DFT results

Task: estimate the HISS result for the Sb_Au defect in Pd2AuSe3 (space group #164) (sublattice concentration 1/6).
Answer: near-Fermi-level density of states (DOS, window half-width ≈ 0.4 eV) 0.123 states/eV per atom

Task: estimate the HSEsol result for the Va_Zn (q = 0) defect in Ta2MoZn (space group #123) (cell size N_atoms = 32).
Answer: near-Fermi-level density of states (DOS, window half-width ≈ 0.4 eV) 0.407 states/eV per atom

Task: estimate the MS-PBEl result for YFe2Ge2 (space group #139).
Answer: near-Fermi-level density of states (DOS, window half-width ≈ 0.4 eV) 0.532 states/eV per atom, spin polarization around the Fermi energy -31.34 % and max. atomic spin moment m_s 0.917 μ_B

Q: What does DFT-PBEsol give for the Va_Ca (q = 0) defect (site 1 of 2) in Ca2Au2AsSb (space group #156) (cell size N_atoms = 24)?
A: The near-Fermi-level density of states (DOS, window half-width ≈ 0.4 eV) is 0.235 states/eV per atom.

Q: What does DFT-r2SCAN give for the Va_Zn (q = 0) defect (site 1 of 2) in Hf5CuZn4 (space group #123) (cell size N_atoms = 40)?
A: The near-Fermi-level density of states (DOS, window half-width ≈ 0.4 eV) is 0.714 states/eV per atom.

Q: What does DFT-r2SCAN give for Ti3Ta2Ge3 (space group #193)?
A: The near-Fermi-level density of states (DOS, window half-width ≈ 0.4 eV) is 0.673 states/eV per atom.

Q: What does DFT-r2SCAN give for Mn5Si3-type Y5Si3?
A: The near-Fermi-level density of states (DOS, window half-width ≈ 0.4 eV) is 0.558 states/eV per atom.

Q: What does DFT-r2SCAN give for the Al_Nb defect in cubic NbC (sublattice concentration 1/27)?
A: The near-Fermi-level density of states (DOS, window half-width ≈ 0.4 eV) is 0.344 states/eV per atom.